Formula & Space group & Theory & Remark & Highest Γ-point phonon frequency [cm^-1] \\
\hline
orthorhombic Cd3SSeTe & Imm2 & GGA-PBEsol & without LO-TO splitting & 246 \\